With r2SCAN meta-GGA, we obtain for orthorhombic ordered MgIn1.5Ga0.5 (Pmm2) an interband ε2 at 3 eV of 7.0 and an interband ε2 at 5 eV of 1.7.

Calculations on monoclinic Sc5 Se6 Y1 (C2/m) with r2SCAN meta-GGA yield an interband ε2 at 3 eV of 1.1 and an interband ε2 at 5 eV of 7.6.

With r2SCAN meta-GGA, we obtain for tetragonal Ga2 Hf1 Mn1 (P4/mmm) an interband ε2 at 3 eV of 16 and an interband ε2 at 5 eV of 10.

Calculations on tetragonal Al1 Cu1 Pd1 Zn1 (P4mm) with r2SCAN meta-GGA yield an interband ε2 at 3 eV of 9.3 and an interband ε2 at 5 eV of 6.4.